Simulation summary

| crystal | system | theory | result |
|---|---|---|---|
| second transition state in the aqueous cleavage of the Si-O bond of Si(CH3)3-OSiH3 (a cluster model of a low-k organosilicate) by acetic acid | 3 further explicit waters, etchant at 1 mol/L, associative path; at this point: Si-O breaks and H transfer | ωB97M-V/SMD//B3LYP-D4 | Si-O Wiberg bond order (bond to the leaving group) 0.37; intrinsic atomic orbital charge on the central Si 1.48 e; intrinsic atomic orbital charge on the leaving O -0.96 e |
| fourth transition state in the aqueous cleavage of the Si-O bond of SiF3-OSi(OH)3 (a cluster model of SiO2) by HF with HCl | 3 further explicit waters, etchant at 1 mol/L, its parts already together, associative path; at this point: Si-O breaks | ωB97M-V/SMD//B3LYP-D4 | Si-O Wiberg bond order (bond to the leaving group) 0.03; intrinsic atomic orbital charge on the central Si 2.08 e; intrinsic atomic orbital charge on the leaving O -0.91 e |
| first transition state in the aqueous cleavage of the Si-O bond of Si(OH)2F-OSiH3 (a cluster model of SiO2) by acid hydrolysis with H3O⁺ | 6 further explicit waters, etchant at 1 mol/L, associative path; at this point: Si-O forms | ωB97M-V/SMD//B3LYP-D4 | Si-O Wiberg bond order (bond to the leaving group) 0.74; intrinsic atomic orbital charge on the central Si 1.96 e; intrinsic atomic orbital charge on the leaving O -1.01 e; Si-O Wiberg bond order (forming bond) 0.21 |
| second intermediate in the aqueous cleavage of the Si-O bond of Si(CH(CH3)2)(OH)2-OSiH3 (a cluster model of a low-k film or a silane's monolayer) by HF | 3 further explicit waters, etchant at 1 mol/L, associative path; at this point: adduct | ωB97M-V/SMD//B3LYP-D4 | Si-O Wiberg bond order (bond to the leaving group) 0.31; intrinsic atomic orbital charge on the central Si 1.82 e; intrinsic atomic orbital charge on the leaving O -0.85 e; Si-F Wiberg bond order (new bond) 0.52 |
| the intermediate in the aqueous cleavage of the Si-O bond of Si(OH)-O at a corner of the cage Si4O6, whose other corners bear H (a cluster model of SiO2) by HF | 3 further explicit waters, etchant at 1 mol/L, associative path; at this point: adduct | ωB97M-V/SMD//B3LYP-D4 | Si-O Wiberg bond order (bond to the leaving group) 0.65; intrinsic atomic orbital charge on the central Si 1.90 e; intrinsic atomic orbital charge on the leaving O -1.01 e; Si-F Wiberg bond order (new bond) 0.49 |
| second transition state in the aqueous cleavage of the Si-O bond of Si(OSiH3)F2-OSiH3 (a cluster model of SiO2) by OH⁻ with N(CH3)4⁺ | 3 further explicit waters, etchant at 1 mol/L, its parts already together, associative path; at this point: Si-O breaks | ωB97M-V/SMD//B3LYP-D4 | Si-O Wiberg bond order (bond to the leaving group) 0.14; intrinsic atomic orbital charge on the central Si 2.01 e; intrinsic atomic orbital charge on the leaving O -1.05 e |
| intermediate in the aqueous cleavage of the Si-O bond of Si(OH)3-OB(OH)3⁻ (a cluster model of borosilicate glass) by HF | 3 further explicit waters, etchant at 1 mol/L, associative path; at this point: adduct | ωB97M-V/SMD//B3LYP-D4 | Si-O Wiberg bond order (bond to the leaving group) 0.39; intrinsic atomic orbital charge on the central Si 1.91 e; intrinsic atomic orbital charge on the leaving O -0.74 e; Si-F Wiberg bond order (new bond) 0.50 |
| the first intermediate in the aqueous cleavage of the Si-O bond of Si(OH)3-OSiH3 (a cluster model of SiO2) by HF with H3O⁺ | 3 further explicit waters, etchant at 1 mol/L, its parts already together, associative path; at this point: adduct | ωB97M-V/SMD//B3LYP-D4 | Si-O Wiberg bond order (bond to the leaving group) 0.52; intrinsic atomic orbital charge on the central Si 1.92 e; intrinsic atomic orbital charge on the leaving O -0.99 e; Si-F Wiberg bond order (new bond) 0.49 |
| the first intermediate in the aqueous cleavage of the Si-O bond of Si(OH)3-OB(OH)2 (a cluster model of borosilicate glass) by water (helped by H3PO4) | 3 further explicit waters, etchant at 1 mol/L, associative path; at this point: adduct | ωB97M-V/SMD//B3LYP-D4 | Si-O Wiberg bond order (bond to the leaving group) 0.54; intrinsic atomic orbital charge on the central Si 1.89 e; intrinsic atomic orbital charge on the leaving O -0.84 e |
| SiO2 cluster model Si(OH)3-OSi(OH)3 in the intermediate state of its Si–O bond-breaking reaction with OH⁻ in water | 3 further explicit waters, etchant at 1 mol/L, associative path; at this point: adduct | ωB97M-V/SMD//B3LYP-D4 | Si-O Wiberg bond order (bond to the leaving group) 0.56; intrinsic atomic orbital charge on the central Si 1.88 e; intrinsic atomic orbital charge on the leaving O -1.04 e |
| second transition state in the aqueous cleavage of the Si-O bond of Si(CH2SiH3)(OH)2-OSiH3 (a cluster model of a low-k film or a silane's monolayer) by H3PO4 | 3 further explicit waters, etchant at 1 mol/L, associative path; at this point: H transfer | ωB97M-V/SMD//B3LYP-D4 | Si-O Wiberg bond order (bond to the leaving group) 0.58; intrinsic atomic orbital charge on the central Si 1.79 e; intrinsic atomic orbital charge on the leaving O -1.04 e |
| the first intermediate in the aqueous cleavage of the Si-O bond of Si(OH)3-OSn(OH)3 (a cluster model of a silicate of Sn) by acid hydrolysis with H3O⁺ | 3 further explicit waters, etchant at 1 mol/L, associative path; at this point: adduct | ωB97M-V/SMD//B3LYP-D4 | Si-O Wiberg bond order (bond to the leaving group) 0.52; intrinsic atomic orbital charge on the central Si 1.90 e; intrinsic atomic orbital charge on the leaving O -0.83 e |
| second transition state in the aqueous cleavage of the Si-O bond of Si(C3H7)(OH)2-OSiH3 (a cluster model of a low-k film or a silane's monolayer) by HF | 3 further explicit waters, etchant at 1 mol/L, associative path; at this point: H transfer | ωB97M-V/SMD//B3LYP-D4 | Si-O Wiberg bond order (bond to the leaving group) 0.41; intrinsic atomic orbital charge on the central Si 1.81 e; intrinsic atomic orbital charge on the leaving O -0.92 e |
| aqueous Si(OH)2-O in the ring Si(OH)2O(Si(OH)2O) | before any attack on the bond shown by the dash | ωB97M-V/SMD//B3LYP-D4 | Si-O Wiberg bond order (bond to the leaving group) 0.66; intrinsic atomic orbital charge on the central Si 1.97 e; intrinsic atomic orbital charge on the leaving O -1.06 e; HOMO energy -11.492 eV; LUMO energy (may be a diffuse state) 0.429 eV |
| second transition state in the aqueous cleavage of the Si-O bond of Si(OH)3-OH by HO2⁻ (keeping its O-O bond) | 3 further explicit waters, etchant at 1 mol/L, associative path; at this point: Si-O breaks and H transfer | ωB97M-V/SMD//B3LYP-D4 | Si-O Wiberg bond order (bond to the leaving group) 0.36; intrinsic atomic orbital charge on the central Si 1.86 e; intrinsic atomic orbital charge on the leaving O -0.79 e |
| the second intermediate in the aqueous cleavage of the Si-O bond of Si(OSiH3)2(OH)-OSiH3 (a cluster model of SiO2) by water (helped by NH4⁺) | 3 further explicit waters, etchant at 1 mol/L, associative path; at this point: adduct | ωB97M-V/SMD//B3LYP-D4 | Si-O Wiberg bond order (bond to the leaving group) 0.33; intrinsic atomic orbital charge on the central Si 1.87 e; intrinsic atomic orbital charge on the leaving O -0.84 e |
| third transition state in the aqueous cleavage of the Si-O bond of Si(OSiH3)2(OH)-OSiH3 (a cluster model of SiO2) by NH2OH (by its O) | 3 further explicit waters, etchant at 1 mol/L, associative path; at this point: Si-O breaks | ωB97M-V/SMD//B3LYP-D4 | Si-O Wiberg bond order (bond to the leaving group) 0.23; intrinsic atomic orbital charge on the central Si 1.88 e; intrinsic atomic orbital charge on the leaving O -0.86 e |
| transition state in the aqueous cleavage of the Si-O bond of Si(CH3)3-OSi(OH)3 (a cluster model of a silylated oxide or low-k film) by water (helped by F⁻) | 3 further explicit waters, etchant at 1 mol/L, direct path with no adduct; at this point: Si-O forms, Si-O breaks and H transfer | ωB97M-V/SMD//B3LYP-D4 | Si-O Wiberg bond order (bond to the leaving group) 0.21; intrinsic atomic orbital charge on the central Si 1.53 e; intrinsic atomic orbital charge on the leaving O -1.03 e; Si-O Wiberg bond order (forming bond) 0.52 |
| fourth intermediate in the aqueous cleavage of the Si-O bond of SiF3-OB(OH)3⁻ (a cluster model of borosilicate glass) by HF with H3O⁺ | 3 further explicit waters, etchant at 1 mol/L, its parts already together, associative path; at this point: adduct | ωB97M-V/SMD//B3LYP-D4 | Si-O Wiberg bond order (bond to the leaving group) 0.34; intrinsic atomic orbital charge on the central Si 1.99 e; intrinsic atomic orbital charge on the leaving O -0.70 e |
| the second transition state in the aqueous cleavage of the Si-O bond of Si(NHSiH3)(OSiH3)(OH)-OSiH3 (a cluster model of silicon oxynitride) by H3PO4 | 3 further explicit waters, etchant at 1 mol/L, associative path; at this point: 2 H transfers | ωB97M-V/SMD//B3LYP-D4 | Si-O Wiberg bond order (bond to the leaving group) 0.44; intrinsic atomic orbital charge on the central Si 1.86 e; intrinsic atomic orbital charge on the leaving O -0.88 e |
| first intermediate in Si–O bond rupture by aqueous HF2⁻ attack on a Si(OSiH3)(OH)2–OH cluster representing SiO2 | 3 further explicit waters, etchant at 1 mol/L, associative path; at this point: adduct | ωB97M-V/SMD//B3LYP-D4 | Si-O Wiberg bond order (bond to the leaving group) 0.66; intrinsic atomic orbital charge on the central Si 1.90 e; intrinsic atomic orbital charge on the leaving O -0.89 e; Si-F Wiberg bond order (new bond) 0.47 |
| first transition state in the aqueous cleavage of the Si-O bond of Si(OSiH3)2(CH3)-OSiH3 (a cluster model of a low-k organosilicate) by F⁻ with NH4⁺ | 3 further explicit waters, etchant at 1 mol/L, its parts already together, associative path; at this point: Si-F forms | ωB97M-V/SMD//B3LYP-D4 | Si-O Wiberg bond order (bond to the leaving group) 0.71; intrinsic atomic orbital charge on the central Si 1.79 e; intrinsic atomic orbital charge on the leaving O -1.00 e; Si-F Wiberg bond order (forming bond) 0.22 |
| intermediate in the aqueous cleavage of the Si-O bond of Si(NH2)(OH)2-OSiH3 (a cluster model of silicon oxynitride) by HF with H3O⁺ | 3 further explicit waters, etchant at 1 mol/L, its parts already together, associative path; at this point: adduct | ωB97M-V/SMD//B3LYP-D4 | Si-O Wiberg bond order (bond to the leaving group) 0.69; intrinsic atomic orbital charge on the central Si 1.91 e; intrinsic atomic orbital charge on the leaving O -1.03 e; Si-F Wiberg bond order (new bond) 0.51 |
| first intermediate in the aqueous cleavage of the Si-O bond of Si(OH)3-OSiF3 (a cluster model of SiO2) by water | 3 further explicit waters, in pure water, associative path; at this point: adduct | ωB97M-V/SMD//B3LYP-D4 | Si-O Wiberg bond order (bond to the leaving group) 0.52; intrinsic atomic orbital charge on the central Si 1.89 e; intrinsic atomic orbital charge on the leaving O -1.04 e |
| first intermediate in the aqueous cleavage of the Si-O bond of Si(OSiH3)2(OH)-OSiH3 (a cluster model of SiO2) by acetic acid | 3 further explicit waters, etchant at 1 mol/L, associative path; at this point: adduct | ωB97M-V/SMD//B3LYP-D4 | Si-O Wiberg bond order (bond to the leaving group) 0.55; intrinsic atomic orbital charge on the central Si 1.86 e; intrinsic atomic orbital charge on the leaving O -0.98 e |
| the first transition state in the aqueous cleavage of the Si-O bond of SiF3-OSi(OH)3 (a cluster model of SiO2) by water (helped by NH4⁺) | 3 further explicit waters, etchant at 1 mol/L, associative path; at this point: Si-O forms | ωB97M-V/SMD//B3LYP-D4 | Si-O Wiberg bond order (bond to the leaving group) 0.75; intrinsic atomic orbital charge on the central Si 2.08 e; intrinsic atomic orbital charge on the leaving O -1.02 e; Si-O Wiberg bond order (forming bond) 0.23 |
| the third transition state in the aqueous cleavage of the Si-O bond of SiF3-OSiH3 (a cluster model of SiO2) by water (helped by H2SO4) | 3 further explicit waters, etchant at 1 mol/L, its parts already together, associative path; at this point: H transfer | ωB97M-V/SMD//B3LYP-D4 | Si-O Wiberg bond order (bond to the leaving group) 0.46; intrinsic atomic orbital charge on the central Si 2.02 e; intrinsic atomic orbital charge on the leaving O -0.90 e |
| first transition state in the aqueous cleavage of the Si-O bond of Si(OH)3-OH by HF with HCl | 3 further explicit waters, etchant at 1 mol/L, its parts already together, associative path; at this point: Si-F forms and H transfer | ωB97M-V/SMD//B3LYP-D4 | Si-O Wiberg bond order (bond to the leaving group) 0.66; intrinsic atomic orbital charge on the central Si 1.91 e; intrinsic atomic orbital charge on the leaving O -0.86 e; Si-F Wiberg bond order (forming bond) 0.25 |
| first transition state in the aqueous cleavage of the Si-O bond of Si(OSi(OH)3)2F-OSi(OH)3 (a cluster model of SiO2) by HF with H3O⁺ | 3 further explicit waters, etchant at 1 mol/L, its parts already together, associative path; at this point: Si-F forms and H transfer | ωB97M-V/SMD//B3LYP-D4 | Si-O Wiberg bond order (bond to the leaving group) 0.72; intrinsic atomic orbital charge on the central Si 2.00 e; intrinsic atomic orbital charge on the leaving O -1.01 e; Si-F Wiberg bond order (forming bond) 0.21 |
| first TS of the aqueous SiF3-OSiF3 + HF reaction (Si-O bond breaking, cluster model of SiO2) | 3 further explicit waters, etchant at 1 mol/L, associative path; at this point: Si-F forms and 2 H transfers | ωB97M-V/SMD//B3LYP-D4 | Si-O Wiberg bond order (bond to the leaving group) 0.71; intrinsic atomic orbital charge on the central Si 2.12 e; intrinsic atomic orbital charge on the leaving O -1.01 e; Si-F Wiberg bond order (forming bond) 0.15 |
| the intermediate in the aqueous cleavage of the Si-O bond of Si(OH)2F-OSiH3 (a cluster model of SiO2) by OH⁻ | 2 further explicit waters, etchant at 1 mol/L, associative path; at this point: adduct | ωB97M-V/SMD//B3LYP-D4 | Si-O Wiberg bond order (bond to the leaving group) 0.53; intrinsic atomic orbital charge on the central Si 1.90 e; intrinsic atomic orbital charge on the leaving O -1.02 e |
| second transition state (TS2) in the mechanism by which HF cleaves the Si–O bond of Si(OSiH3)(OH)2-OH (a cluster representing SiO2) in water | 3 further explicit waters, etchant at 1 mol/L, associative path; at this point: H transfer | ωB97M-V/SMD//B3LYP-D4 | Si-O Wiberg bond order (bond to the leaving group) 0.74; intrinsic atomic orbital charge on the central Si 1.91 e; intrinsic atomic orbital charge on the leaving O -0.94 e |